pyrochlore Tm2Ti2O7: calculated and measured properties

Density. Calculations give 7.29 g/cm³ with HSE06 hybrid DFT and 7.26 g/cm³ with r2SCAN meta-GGA. Measurements give 7010 kg/m³, or 7.01 g/cm³.